{"formula": "amorphous indium gallium zinc oxide with an atomic ratio of In:Ga:Zn = 1:3:2", "case": "O atom (bonded to 1 In and 2 Ga; 2.53 Å from the defect) at an O vacancy (charge +2; the missing O was bonded to 1 In, 2 Ga and 1 Zn; nearest metals In at 2.0 Å, Ga at 2.3 Å, Zn at 2.4 Å, Ga at 2.4 Å and In at 2.7 Å)", "xc": "r²SCAN", "remark": "such values missed their lab check; a learned potential made the glass; includes a lasting rearrangement of the glass", "quadrupole coupling C_Q of ¹⁷O [MHz]": 4.18, "field-gradient asymmetry η": 0.09}
{"formula": "Al-doped rocksalt Zn0.67Mg0.33O with Al on 8.33% of cation sites and charge-compensating cation vacancies on 4.17%", "case": "stress-free, one quasi-random Zn26Mg16Al4O48 cell", "xc": "PBEsol", "remark": "not checked against measurements", "lattice constant a [Å]": 4.222}
{"formula": "gaseous MoBr4", "case": "name: molybdenum tetrabromide", "xc": "G0W0@ωB97X-D3(BJ)//ωB97X-D3(BJ)", "remark": "not checked against measurements", "binding energy of occupied level 1 (counted from the highest, with levels of like energy grouped) [eV]": 8.8, "binding energy of occupied level 2 (counted from the highest, with levels of like energy grouped) [eV]": 10.7, "binding energy of occupied level 3 (counted from the highest, with levels of like energy grouped) [eV]": 11.0, "binding energy of occupied level 4 (counted from the highest, with levels of like energy grouped) [eV]": 11.8, "binding energy of occupied level 5 (counted from the highest, with levels of like energy grouped) [eV]": 12.1, "binding energy of occupied level 6 (counted from the highest, with levels of like energy grouped) [eV]": 12.8}
{"formula": "InP", "case": "interstitial nitrogen (N_i)", "xc": "HSE06", "remark": "a lower state may be missing; this method missed its lab check", "transition level above valence band (+1/0) [eV]": 0.47}
{"formula": "orthorhombic (Pca2_1) HfO2(111) ferroelectric capacitor with Ru(0001) electrodes at zero bias", "case": "6 cation planes thick, hcp Ru strained to fit the film, abrupt single-domain model, polarization counted from cubic fluorite, with 1/2 O added for each outermost cation at its top interface, polarized away from the top interface, planes counted from the interface that the polarization points away from", "xc": "r2SCAN+rVV10", "remark": "not checked against measurements", "density of states at the Fermi level in cation plane 1 [per eV per cation]": 0.021, "density of states at the Fermi level in cation plane 2 [per eV per cation]": 0.0011, "density of states at the Fermi level in cation plane 3 [per eV per cation]": 8.2e-05, "density of states at the Fermi level in cation plane 4 [per eV per cation]": 0.00026, "density of states at the Fermi level in cation plane 5 [per eV per cation]": 0.0051, "density of states at the Fermi level in cation plane 6 [per eV per cation]": 0.11}
{"formula": "polar orthorhombic (Pca21) ZrO2 with Al on 12.5% of the cation sites and compensating vacancies on 3.12% of the O sites, with the dopants clustered on neighbouring sites", "case": "stress-free, Zr28Al4O62 cell", "xc": "PBEsol", "remark": "not checked against measurements; uncertain, as one strain is very soft", "Hill bulk modulus [GPa]": 160, "Hill shear modulus [GPa]": 79}
{"formula": "gas-phase dissociative ionization e⁻ + Zr(NH2)(NMe2)2 → Zr(NH2)(NMe2) + NMe2⁺ (rearranged) + 2 e⁻", "xc": "r2SCAN-D4//ωB97X-D3(BJ)", "remark": "not checked against measurements; a ground state's spin is unsure", "thermochemical threshold energy at 0 K [eV]": 9.83}
{"formula": "initially clean In0.5Ga0.5As(110) after adsorption of 8.2 Cl atoms per nm²", "case": "1.46 nm² cell", "xc": "r2SCAN+rVV10", "remark": "a rebuilt layer, which a real surface needn't reach; the alloy is an ordered stand-in", "mean Bader charge before the modification (lifted surface In bonded to 3 Cl of the added atoms) [e]": 0.74, "mean Bader charge after the modification (lifted surface In bonded to 3 Cl of the added atoms) [e]": 1.34, "mean length of the intact back bonds to As before the modification (lifted surface In bonded to 3 Cl of the added atoms) [Å]": 2.603, "mean length of the intact back bonds to As after the modification (lifted surface In bonded to 3 Cl of the added atoms) [Å]": 2.575}
{"formula": "amorphous In-Zn oxide (In:Zn = 5:1)", "case": "O atom (of a hydroxyl; neighbours In at 2.23 Å (which has 5 O), In at 2.23 Å (5 O), In at 2.27 Å (6 O); H at 0.988 Å; 0.99 Å from the defect) at interstitial H (charge +1; as a hydroxyl; nearest metals In at 2.6 Å, In at 2.8 Å, In at 2.9 Å, In at 2.9 Å and In at 3.1 Å), 1 eV broadening, energy scale calibrated to ZnO's measured peak", "xc": "r2SCAN with half a core hole", "remark": "such values missed their lab check; a learned potential made the glass", "onset of the O K-edge absorption (where the cross-section reaches 0.25 Mb) [eV]": 533.29, "centroid of the O K-edge absorption (over 528 to 548 eV) [eV]": 539.92, "peak energy of the O K-edge absorption (1st of 3 peaks) [eV]": 535.1, "peak energy of the O K-edge absorption (2nd of 3 peaks) [eV]": 540.1, "peak energy of the O K-edge absorption (3rd of 3 peaks) [eV]": 545.4}
{"formula": "orthorhombic Sb2Se3", "sg": "Pnma, #62", "case": "interstitial boron (B_i), with the pure elements as reservoirs", "xc": "r2SCAN+rVV10 with HSE06 band edges", "remark": "a lower state may be missing; not checked against measurements", "formation energy with Fermi level in mid gap [eV]": 0.83, "most stable charge with Fermi level in mid gap [e]": 1}
{"formula": "HfN", "sg": "Fm-3m", "case": "He migration by the interstitial mechanism", "xc": "r2SCAN + harmonic transition-state theory", "remark": "not checked against measurements; most of the impurity would be trapped at vacancies, so a measured diffusivity would be lower", "log10 of the diffusivity in m²/s (100 °C)": -21.0, "log10 of the diffusivity in m²/s (400 °C)": -14.4, "log10 of the diffusivity in m²/s (800 °C)": -11.3, "activation energy of diffusion (Arrhenius slope at 400 °C) [eV]": 1.10, "log10 of the diffusion prefactor D0 in m²/s (400 °C)": -6.2}
{"formula": "cubic Y2O3", "sg": "Ia-3", "case": "Fe on Y's site, on the 8a site with 6 O neighbours at a mean 2.28 Å", "xc": "HSE06", "distance from the Fe atom to its nearest neighbour, O (charge +2) [Å]": 1.93, "displacement of the Fe atom from the lattice site (charge +2) [Å]": 0.00, "distance from the Fe atom to its nearest neighbour, O (charge +1) [Å]": 1.92, "displacement of the Fe atom from the lattice site (charge +1) [Å]": 0.00, "distance from the Fe atom to its nearest neighbour, O (charge 0) [Å]": 2.13, "displacement of the Fe atom from the lattice site (charge 0) [Å]": 0.00}
{"formula": "m-HfO2", "case": "interstitial tungsten (W_i), net spin 1 μB at charge -1 and 0 μB at charge -2", "xc": "HISS + one-dimensional multiphonon theory with HSE06 coupling", "remark": "the carrier changes its orbital on the way; such values missed their lab check badly, and real capture can be far faster", "direct multiphonon capture cross-section at 300 K (electron capture at charge -1) [cm²]": 2.7e-17}
{"formula": "CH3C_ads → CH2C_ads + H_ads on aluminum-terminated NiAl(100)", "xc": "rev-vdW-DF2", "remark": "not checked against measurements", "reaction energy (each species adsorbed separately) [eV]": 0.03}
{"formula": "bare θ-TaN(0001), ending in Ta", "case": "ordered monolayer of the phosphonic acid C18H39O3P (R-PO(OH)2 → RPO3H* + ½ H2, R = octadecyl), 4.48 molecules per nm², 1 per cell", "xc": "optB88-vdW on rev-vdW-DF2 geometries", "remark": "not checked against measurements; noisy by about 0.05 eV", "work function of the uncoated surface [eV]": 5.27}
{"formula": "gas-phase formation of W(CH3CH2O)F5 and HF from WF6 and CH3CH2OH by protonolysis", "xc": "transition-state theory with Eckart tunneling on PW6B95-D3(BJ)//ωB97X-D3(BJ)", "remark": "the same calculation in ωB97M-V missed its lab check on rates", "log10 of the rate constant in cm³ molecule⁻¹ s⁻¹ (100 °C, high-pressure limit)": -21.7, "log10 of the rate constant in cm³ molecule⁻¹ s⁻¹ (200 °C, high-pressure limit)": -20.2, "log10 of the rate constant in cm³ molecule⁻¹ s⁻¹ (300 °C, high-pressure limit)": -19.2, "log10 of the rate constant in cm³ molecule⁻¹ s⁻¹ (400 °C, high-pressure limit)": -18.5}
{"formula": "indium- and tungsten-doped TiO2 anatase (2 In and 1 W in place of titanium in 16 formula units)", "case": "lowest arrangement found, stress-free, space group C2", "xc": "PBEsol", "remark": "not checked against measurements", "lowest zone-center optical phonon (48-atom cell, no LO-TO splitting) [cm-1]": 54, "highest zone-center optical phonon (48-atom cell, no LO-TO splitting) [cm-1]": 885}
{"formula": "amorphous indium gallium zinc oxide with an atomic ratio of In:Ga:Zn = 2:1:1", "case": "O atom (neighbours Ga at 1.82 Å (which has 4 O), In at 2.10 Å (5 O), In at 2.17 Å (6 O)), defect-free, quenched sample 5, 1 eV broadening, energy scale calibrated to ZnO's measured peak", "xc": "LAK with a full core hole on r2SCAN geometries", "remark": "such values missed their lab check; a learned potential made the glass", "onset of the O K-edge absorption (where the cross-section reaches 0.25 Mb) [eV]": 531.96, "centroid of the O K-edge absorption (over 528 to 548 eV) [eV]": 538.13, "peak energy of the O K-edge absorption (1st of 2 peaks) [eV]": 534.0, "peak energy of the O K-edge absorption (2nd of 2 peaks) [eV]": 539.5}
{"formula": "clean GaAs(110), strained by −1.5% in its plane", "case": "reaction AsH3(g) → AsH2* + H* (dissociative adsorption; AsH2 goes to the Ga atom and H to the As atom) at two bonded surface atoms (bare Ga and bare As), 1.31 nm² cell", "xc": "ωB97M-V//r2SCAN+rVV10", "remark": "r2SCAN+rVV10 missed its lab check on barriers", "activation barrier (from the adsorbed state) [eV]": 1.50, "transition-state energy (relative to the separated reactants) [eV]": 0.84, "reverse barrier [eV]": 1.02}
{"formula": "an extra F atom in amorphous Ta50C25N25", "case": "mean over cells, most stable site half filled in equilibrium with ideal F2 gas", "xc": "r²SCAN", "remark": "not checked against measurements; a site's energy may be too low, if the glass itself settled; a most stable site has a host atom moved to another place, and a lower one may have been missed; the glass itself settled at a site, which makes this unsure; a learned potential made the glass", "log10 of the gas pressure in bar (25 °C)": -122.5, "log10 of the gas pressure in bar (100 °C)": -96.1, "log10 of the gas pressure in bar (400 °C)": -49.6}
{"formula": "lanthanum- and tungsten-doped TiO2 anatase (2 La and 1 W in place of titanium in 8 formula units)", "case": "lowest arrangement found, stress-free, space group P1, the ideal anatase cell's axes a ≤ b", "xc": "LDA", "remark": "the same calculation in PBEsol on the r2SCAN+rVV10 structure missed its lab check; the anatase cell is probably only metastable; the anatase cell is partly reconstructed", "optical permittivity along b": 5.15}
{"formula": "wurtzite GaN", "sg": "P63mc", "case": "F on N's site next to Sc on Ga's site, net spin 0 μB at charge +2 and 1 μB at charge +1", "xc": "DD-r2SCAN", "remark": "one charge is never the lowest (negative U); one vibration describes it poorly; from an extrapolated curve; such values missed their lab check", "Huang Rhys factor (charge +1, from the geometry of charge +2)": 44}
{"formula": "interstitial F near the interface of amorphous Al2O3 on amorphous InGaZn4O7", "case": "5.3 Å into the amorphous Al2O3 from interface 1, bonded to 2 Al at charge +1, bonded to 1 Al at charge -1", "xc": "HSE06", "remark": "one site in one model; a metastable level; the glass itself may hold the carrier; includes a wider rearrangement of the stack; its depth differs with its charge; this method missed its lab check", "transition level above valence band of amorphous InGaZn4O7 (0/-1) [eV]": 0.94, "transition level below conduction band of amorphous InGaZn4O7 (0/-1) [eV]": 1.53, "transition level above valence band of amorphous Al2O3 (0/-1) [eV]": 1.09, "transition level below conduction band of amorphous Al2O3 (0/-1) [eV]": 4.35}
{"formula": "aqueous reaction HOOCCOOH + Al(OH)2(NHAl(OH)2(H2O))(H2O) → Al(OH)2(OC(O)(C(O)(OH)))(H2O) + Al(OH)2(NH2)(H2O)", "case": "undissociated molecules at 1 mol/L in pure water, no explicit solvent", "xc": "DLPNO-CCSD(T)/CBS//B3LYP-D4 plus ωB97M-V/SMD solvation", "remark": "checked against only a few measurements", "Gibbs energy of reaction at 25 °C [kJ/mol]": -56.1}